With DFT (PBE), we obtain for Au2Ni3Sn2 in C2/m (-0.75% uniaxial deformation along [001]) an electronic DOS in a window of about ±0.2 eV centered on the Fermi energy of 0.683 states/eV per atom, a strain energy Es of 0.356 meV per atom and a σ_uniaxial (tensile > 0) of -0.749 GPa.
Calculations on ScTaFe2 in Fm-3m with r2SCAN meta-GGA (remark: doubtful) yield an electronic DOS in a window of about ±0.2 eV centered on the Fermi energy of 0.173 states/eV per atom and a mean magnitude of the group velocity on the Fermi surface of 3.222 10⁵ m/s.
With DFT (PBEsol), we obtain for InGaPSb in R3m (ε = +2.25% along [0001], all other strain components zero) an electronic DOS in a window of about ±0.2 eV centered on the Fermi energy of 0.172 states/eV per atom, a mean magnitude of the group velocity on the Fermi surface of 3.935 10⁵ m/s, a strain energy Es of 4.379 meV per atom and a σ_uniaxial (tensile > 0) of 2.334 GPa.
With SCAN, we obtain for Ta2W2CN3 in Imm2 (-1.2% uniaxial strain along [100]) an electronic DOS in a window of about ±0.2 eV centered on the Fermi energy of 0.252 states/eV per atom.
Calculations on Ni2SiGe in Pmc21 (-2.25% uniaxial deformation along [010]) with DFT (PBEsol) yield an electronic DOS in a window of about ±0.2 eV centered on the Fermi energy of 0.281 states/eV per atom.
Calculations on CoCuNi in P3m1 (constrained to the CoPdNi lattice) with DFT (PBEsol) yield an electronic DOS in a window of about ±0.2 eV centered on the Fermi energy of 1.233 states/eV per atom, a mean magnitude of the group velocity on the Fermi surface of 2.642 10⁵ m/s, a spin polarization near EF of -71.48 % and a maximum local spin moment of 1.728 μ_B.
Calculations on BiSbO2Te2 in Cmmm (at 3 GPa) with DFT (PBE) yield an electronic DOS in a window of about ±0.2 eV centered on the Fermi energy of 0.340 states/eV per atom.
Calculations on HfTaN2 in P-6m2 (+0.5% uniaxial deformation along [0001]) with DFT (PBEsol) yield an electronic DOS in a window of about ±0.2 eV centered on the Fermi energy of 0.314 states/eV per atom, a mean magnitude of the group velocity on the Fermi surface of 4.995 10⁵ m/s, a strain energy Es of 0.413 meV per atom and a σ_uniaxial (tensile > 0) of 2.631 GPa.